DFT results

r2SCAN+rVV10 run on Ge2Ga2Se5 (P-3m1), at 6 GPa finished: electronic density of states near the Fermi level (within about 0.2 eV) = 0.150 states/eV per atom